| compound | symmetry | system | method | remark | result |
|---|---|---|---|---|---|
| aqueous-phase reaction In(OH)₂(H₂O)-NHIn(OH)₂(H₂O) + H₂O₂ breaking the In-N bond but not the O-O bond of H₂O₂ (cluster model of InN) | - | plus 3 explicit H2O, etchant conc. 1 M, route beginning with attachment of the incoming group to the metal | ωB97M-V/SMD//B3LYP-D4 | this method missed its lab check; the metal has fewer neighbors than in many solids, so may react far more easily than its film; the metal may hold too few waters; ωB97M-V's barriers on metals are below measured ones; forms with a further bridge, which can be much lower, were left out | effective activation Gibbs energy at 25 °C (maximum rise above the lowest preceding minimum, reactants included) 59.7 kJ mol⁻¹; log10(k_Eyring/s⁻¹) per bond at 25 °C with 1 mol/L etchant 2.3 |
| reaction in water of the HF₂⁻ anion with the silicon nitride model compound Si(OH)₃-NHSi(NH₂)₃ to break the Si–N bond | - | 3 added explicit waters, c(etchant) = 1 mol/L, along the associative path | ωB97M-V/C-PCM//B3LYP-D4 | this method missed its lab check; ωB97M-V's Si-N barriers are far below those from measured etch rates | effective activation Gibbs energy at 25 °C (maximum rise above the lowest preceding minimum, reactants included) 65.3 kJ mol⁻¹; log10(k_Eyring/s⁻¹) per bond at 25 °C with 1 mol/L etchant 1.4 |
| wurtzite AlN | - | substitutional vanadium impurity at the Al site, charge 0, spin 1, about C3v symmetry, nucleus: Al with 4 N at 1.88 to 1.90 Å, 3.13 Å from the atom with the most spin, mean of 6 alike | r²SCAN on HSE06 geometries | the isotropic part lacks core polarization | ²⁷Al Fermi contact coupling A_iso 8.84 MHz; ²⁷Al anisotropic hyperfine constant b (A∥ = a + 2b) 0.83 MHz |
| hydroxylated α-cristobalite SiO₂(101) (single silanols, 4.9 OH/nm²) | - | reaction O-H* + BCl3 + NMe3 → O-BCl2* + NMe3·HCl (first ligand exchange), simulation cell of area 1.63 nm² | HSE06-D3(BJ)//r²SCAN+rVV10 with a CCSD(T) cluster correction | not checked against measurements; other bonds change too | E_rxn (non-interacting reactants to non-interacting products) -1.33 eV; energy of the adsorbed products relative to the separated reactants, prior to desorption -2.67 eV; desorption energy of the gaseous byproduct 1.34 eV |
| Al7BN8 | Cm | interstitial Zn, an ordered alloy | HSE06 | this charge state isn't settled | shortest Zn–B separation, defect charge -2 1.90 Å |
| amorphous InZnO_x (In/Zn = 2/1) | - | O atom (bonded to 2 In and 1 Zn; 2.82 Å from the defect) at interstitial H (charge -1; as H on metal; nearest metals Zn at 1.7 Å, In at 2.0 Å, Zn at 2.5 Å, In at 3.1 Å and In at 3.3 Å) | r²SCAN | such values missed their lab check; a learned potential made the glass; usually not the lowest form at this charge; includes a lasting rearrangement of the glass | ¹⁷O QCC (C_Q) 5.27 MHz; η (EFG) 0.06 |
| O vacancy near the interface of SiO₂ on the (0001) and (000-1) faces of 4H-SiC | - | 1.2 Å into the amorphous SiO2 from interface 2, the C face, (000-1), of 4H-SiC against SiO2, total charge 0, reaction: among the atoms of Si-Si + H2, a step that breaks H-H and forms Si-H and Si-H | r²SCAN | one path at one site in one model; a more direct path may be much lower; only H's modes are counted; not checked against measurements | vibrational zero-point term in the forward activation barrier for ¹H 0.067 eV; ΔE_ZPE‡ (forward, D) 0.048 eV; ZPE correction to the reverse activation energy (H) -0.099 eV; ZPVE correction to the reverse reaction barrier with D -0.070 eV; zero-point energy contribution to ΔE of reaction, with hydrogen 0.166 eV; reaction-energy shift from zero-point motion for ²H 0.117 eV |
| amorphous In-Ga-Zn oxide (In:Ga:Zn = 2:1:3) | - | O atom (bonded to 1 In and 4 Zn at 1.90 to 2.25 Å), defect-free, quenched sample 4 | HSE06 on r²SCAN geometries | such values missed their lab check; a learned potential made the glass; the sign means little, as η is near 1 | ¹⁷O QCC (C_Q) 1.17 MHz |
| HfZrO₄ | Pc, no. 7 | (Ti_Hf–Al_Hf) defect complex, polar orthorhombic phase, Hf and Zr in alternate (001) planes, charge -1, atom: Ti with 7 O at 1.88 to 2.60 Å, part of the defect | HSE06 ΔSCF on r²SCAN geometries | such values missed their lab check, which had only other elements | Ti 2p core-level shift with respect to Ti_Hf in the 0 charge state -0.40 eV |
| atomic Si adsorbed on Si-terminated Mo3Si(110) precovered with 5.9 O per nm² | - | A = 1.35 nm² | r²SCAN+rVV10//rev-vdW-DF2 | the same calculation in rev-vdW-DF2 missed its lab check on clean surfaces | formation energy relative to SiH₄(g) and H₂(g) -0.38 eV; coverage-induced change in adsorption energy from the clean surface (positive if weaker) 0.14 eV |
| amorphous GaZnO_x (Ga/Zn = 1/1) | - | O atom (neighbours Ga at 1.82 Å (which has 4 O), Ga at 1.86 Å (4 O), Zn at 1.93 Å (3 O); 2.8 Å from the defect) at an O vacancy holding one H (charge +1; as H on metal; the missing O was bonded to 2 Ga and 1 Zn; nearest metals Ga at 1.8 Å, Zn at 2.0 Å, Ga at 3.1 Å, Ga at 3.5 Å and Zn at 3.6 Å) | r²SCAN | such values missed their lab check; a learned potential made the glass | ¹⁷O QCC (C_Q) 5.45 MHz; η (EFG) 0.24 |
| product complex of the gas-phase protolysis Rh(CH2CHCHCH2)Cp + HBr → Rh(CH2CHCHCH2)Br + CpH | - | singlet state | ωB97X-D3(BJ) | - | entropy relative to the separated reactants at 298 K and 1 bar -157.0 J/(mol K); sum of Hirshfeld charges on the atoms of the first reactant 0.33 e |
| glassy GeSe₂ | - | reaction Ge-Se + H2S → Ge-SH + H-Se of one molecule with one Ge-Se bond, at one 2.39 Å bond picked as typical, with the attacked Ge bonded to 4 Se, and the leaving Se to 1 Se and 1 Ge at an angle of 102° to the bond, in the product | r²SCAN+rVV10 | a learned potential made the glass | internuclear distance r between the attacked germanium and the leaving selenium 4.49 Å; Ge···S separation of the attacked centre and the guest molecule's S 2.19 Å; distance of the transferred hydrogen atom from the molecule's sulfur atom 3.02 Å; distance between the leaving Se and the transferred H 1.48 Å |
| unsupported 5-cation-layer (111) slab cleaved from ferroelectric o-ZrO₂ (Pca21) | - | c-axis polarization, 1 HCl added to each side of the slab, in-plane cell area 46 Å² | r²SCAN+rVV10 | not checked against measurements; it may have no barrier to the lower form; sensitive to the arrangement of H; only metastable; the k-mesh can miss a band edge | ionisation potential at the positive polar surface 6.47 eV; electron affinity (positive polarization face) 3.45 eV; calculated bandgap energy (counting any surface states) 3.02 eV |
| the reaction NiCp(NO)* → Ni(NO)* + (Cp)* on Ni/Si-terminated NiSi(111) precovered with 2.6 Si per nm² | - | 1.16 nm² cell | RPBE//rev-vdW-DF2 | an adsorbed state may be short-lived; the path may rise further; only an estimate, as no saddle converged | activation barrier relative to the adsorbed reactant 0.99 eV |
| Rh_2 on clean IrO₂(110) | - | most stable cluster geometry obtained, surface reaction not included | RPBE | the same calculation in r2SCAN+rVV10 missed its lab check; may include a change of the surface itself; the thin slab distorts | binding energy per atom relative to isolated adatoms (positive = bound) 0.55 eV; dissociation energy for loss of one atom as an isolated adatom 1.10 eV; E/atom above the bulk metal 1.27 eV; cohesive energy per atom of the adsorbed cluster, including its bonding to the surface, vs. free atoms (positive = bound) 3.71 eV |
| the transition state of the gas-phase protolysis GeH4 + PH3 → GeH3PH2 + H2 | - | singlet path | ωB97X-D3(BJ) | - | breaking Ge–H bond length 1.89 Å; Mayer bond index of the breaking Ge···H bond 0.43; breaking H–P bond length 1.59 Å; Mayer bond index of the breaking H···P bond 0.64; distance between the Ge and P atoms of the bond being made 2.54 Å; Mayer's bond order for the nascent germanium-phosphorus bond 0.71 |
| amorphous InGaZnO4 of low density (5.53 g/cm³) | - | O atom (bonded to 2 In and 1 Ga; 3.94 Å from the defect) at an O vacancy (charge 0; the missing O was bonded to 2 In and 2 Ga; nearest metals Ga at 1.8 Å, In at 1.9 Å, Ga at 2.4 Å, In at 2.6 Å and Ga at 3.4 Å) | LAK on r²SCAN geometries | such values missed their lab check; a learned potential made the glass | ¹⁷O QCC (C_Q) 4.85 MHz |
| transition state of the gas-phase ligand exchange Pt(CH3)2(cod) + SiH2I2 → Pt(CH3)(cod)I + SiH2ICH3 | - | singlet path, step 2 of 2; cod: 1,5-cyclooctadiene | ωB97X-D3(BJ) | - | Si-C internuclear distance for the bond formed in going from reactants to products 2.05 Å; Mayer bond order of the new Si–C bond made by the reaction 0.82 |
| H-terminated Ge(100)-(2×1) (one H per dimer atom) | - | etch step (*Ge)2(*GeH)Ge• + CH3F(g) → (*Ge)2(*GeH)GeF + CH3(g) (the dangling bond taking F from CH3F), in-plane cell area of 1.28 nm² | HSE06-D3(BJ)//r²SCAN+rVV10 | its k-points omit Γ, so the gap may be too wide | E_LUMO − E_vac of the slab (after the step, any gaseous product desorbed) -3.66 eV |
| zinc blende InP | F4̄3m, no. 216 | (P_In–Be_In) defect complex, charge 0, Cs symmetry, local vibrational mode: the 9th highest of 13 found about its light atoms, in a phonon gap | r²SCAN | further local modes may be missing | squared amplitude of the normalized mass-weighted eigenvector on a P atom 2.27 Å from the defect Be 0.24; fraction of the mode's kinetic energy on one P atom 2.31 Å from the defect P atom 0.19; fraction of the mode's kinetic energy on one P atom 2.28 Å from the defect P (larger fraction of 2 such atoms) 0.11; fractional contribution of the defect's beryllium atom to the kinetic energy of the mode 0.10; fractional contribution to the mode kinetic energy from the lesser contributor of 2 phosphorus atoms 2.28 Å from the defect's phosphorus 0.10; fractional contribution of the defect's phosphorus atom to the kinetic energy of the mode 0.07 |
| β-Si₃N₄(0001) surface with 6.0 NH₂/nm² and 6.0 NH/nm² | - | reaction N-SiCl3* + NH2 → N-SiCl2(NH2)* + Cl (ligand's substitution by a radical; following N-H* + SiCl4 → N-SiCl3* + HCl; the grafted Si is bonded to one NH of the surface), surface supercell of 1.50 nm² | transition-state theory on HSE06-D3(BJ)//r²SCAN+rVV10 with a CCSD(T) cluster correction | not checked against measurements; its electronic state is in doubt; the products lie above the transition state | log₁₀ of the rate of crossing the barrier from the gas, per free site, in s⁻¹, at p = 1 Torr and T = 100 °C -1.0; log₁₀ of the rate of crossing the barrier from the gas, per free site, in s⁻¹, at p = 1 Torr and T = 200 °C -0.4; log₁₀ of the rate of crossing the barrier from the gas, per free site, in s⁻¹, at p = 1 Torr and T = 300 °C 0.1; log₁₀ of the rate of crossing the barrier from the gas, per free site, in s⁻¹, at p = 1 Torr and T = 400 °C 0.4; log10 of the rate constant in s⁻¹ from the start of the path at 100 °C 5.2; log10 of the rate constant in s⁻¹ from the start of the path at 200 °C 6.5 |
| tin at the Σ7 (321)[1̄11] symmetric tilt grain boundary in fcc iridium | - | solute concentration at the boundary of 1 atom/0.83 nm² | r²SCAN | only its sign was checked against measurements | Rice-Wang change in work of separation per solute atom, solute left in its as-cleaved position (negative if embrittling) -1.68 eV; change in work of separation per unit area (solute left in its as-cleaved position) -0.32 J m⁻² |
| SiC | P6₃mc, no. 186 | Na_i at the C-terminated core of the 90° Shockley partial of a basal-plane dislocation, 4H polytype, Burgers vector 1/3⟨1-100⟩, line along ⟨11-20⟩, glide plane (0001), core structure: glide set, with the single-period reconstruction, one defect per 12.3 Å of line | HSE06 on r²SCAN geometries | the same calculation in r2SCAN missed its lab check in Si; the clean core has a lower form, which was corrected for | defect–dislocation binding energy for q = +1, positive for attraction 2.11 eV |
| 2H-MoS2 (P63/mmc) with Ti on 2% of the Mo sites (3.7×10²⁰ cm⁻³) | - | bulk layered crystal, periodic array of neutral dopants, at the undoped r2SCAN+rVV10 lattice, no spin-orbit coupling | r²SCAN on r²SCAN+rVV10 geometries | not checked against measurements; its carriers just fill a band of the ordered array, and might be free in a random alloy | M_rms·V_cell for dopant scattering of holes (q = 0.46 Å⁻¹, states 0.31 eV from Ev) 270 eV Å³ |
| wurtzite CdSe, space group P6₃mc (No. 186), doped with Ga at 2.78% of the Cd sites (4.9×10^20 cm^-3) | - | periodic doping, neutral charge state, lattice vectors held at pristine r2SCAN+rVV10 values, SOC off | HSE06 on r²SCAN geometries | this method missed its lab check | calculated Eg(charged) − Eg(neutral) for the undoped host with as many extra electrons in jellium -0.058 eV; optical band gap widening (undoped host, same electron concentration, jellium background) 1.222 eV; optical mass of the pristine host at the same free-electron density with compensating jellium 0.312 m_e; bare free-carrier plasmon energy of the impurity-free host with the same number of added electrons in jellium 1.47 eV |
| 2H-MoTe2 (P63/mmc) with Se on 6.25% of the Te sites (1.6×10²¹ cm⁻³) | - | bulk layered crystal, periodic array of neutral dopants, at the undoped r2SCAN+rVV10 lattice, no spin-orbit coupling | HSE06 on r²SCAN+rVV10 geometries | not checked against measurements | conduction band edge shift ΔEc on doping (lowest split level) 0.013 eV; spectral weight (split conduction band edge, lowest level) 86 %; doping-induced shift of the second-lowest level of the split conduction band edge 0.139 eV; spectral weight of the second-lowest level of the split conduction band edge 11 % |
| the aqueous cleavage of the Si-O bond of Si(OH)3-OPO(OH)2 (a cluster model of phosphosilicate glass) by water (helped by H3PO4) | - | 3 further explicit waters, etchant at 1 mol/L, associative path | LC-ωPBE-D3(BJ)/SMD//B3LYP-D4 | this method missed its lab check; the change with temperature is unreliable | log10(k_Eyring/s⁻¹) per bond at 80 °C with 1 mol/L etchant 5.1 |
| amorphous InGaO_x (In/Ga = 1/1) | - | In atom (bonded to 5 O; 2.54 Å from the defect) at interstitial H (charge -1; as a hydroxyl; nearest metals Ga at 2.5 Å, In at 2.5 Å, In at 2.7 Å, In at 2.7 Å and In at 2.8 Å) | HSE06 on r²SCAN geometries | such values missed their lab check, which had only other elements; a learned potential made the glass; it may ionize in a larger cell; metals trap two of the electrons, and in HSE06 such forms are almost never as stable as charge +1; includes a lasting rearrangement of the glass | C_Q (e²qQ/h) of ¹¹⁵In 214 MHz |
| a-Si:H with C_H = 10 at.% (simulation cell: H₁₂Si₁₀₈) | - | reaction Si-H + H2S → Si-SH + H2 of one molecule with one Si-H bond, at one 1.5 Å bond picked as typical, with the attacked Si bonded to 1 H and 3 Si, and the leaving H to 1 Si, before the molecule comes | r²SCAN+rVV10 | a learned potential made the glass | net charge on the attacked Si by Bader partitioning 0.65 e; atoms-in-molecules (AIM) net charge of the leaving hydrogen -0.62 e |
| Al-N bond breaking by F⁻(aq) in AlN modeled as an Al(OH)F(H₂O)-NHAl(OH)₂(H₂O) cluster | - | plus 3 explicit H2O, etchant conc. 1 M, route beginning with attachment of the incoming group to the metal | r²SCAN-D4/SMD//B3LYP-D4 | this method missed its lab check; the change with temperature is unreliable; the metal has fewer neighbors than in many solids, so may react far more easily than its film; the metal may hold too few waters; ωB97M-V's barriers on metals are below measured ones; forms with a further bridge, which can be much lower, were left out | log10(k_Eyring/s⁻¹) per bond at 80 °C with 1 mol/L etchant 6.3 |
| amorphous GaZnO_x (Ga/Zn = 1/2) | - | Zn atom (bonded to 4 O; 3.70 Å from the defect) at an O vacancy holding one H (charge -1; as H on metal; the missing O was bonded to 4 Zn; nearest metals Zn at 1.7 Å, Zn at 2.0 Å, Zn at 2.3 Å, Zn at 2.7 Å and Zn at 3.3 Å) | HSE06 on r²SCAN geometries | such values missed their lab check; a learned potential made the glass; it may ionize in a larger cell; metals trap two of the electrons, and in HSE06 such forms are almost never as stable as charge +1; includes a lasting rearrangement of the glass | C_Q(⁶⁷Zn) 29.5 MHz |